Simulation summary

Task: estimate the r²SCAN result for Sb on Al's site at the Sb core of the 90° Shockley partial in AlSb (F-43m) (Burgers vector 1/6⟨112⟩, line along ⟨110⟩, glide plane (111), core structure: glide set, with the double-period reconstruction, one defect per 17.5 Å of line).
Answer: d_min(Sb–X) in bulk, X = any neighboring atom, charge state +1 2.91 Å, Löwdin partial charge of Sb in the bulk for the +1 charge state 0.20 e and Hirshfeld μ(Sb), bulk site, charge state +1 0.05 Bohr magnetons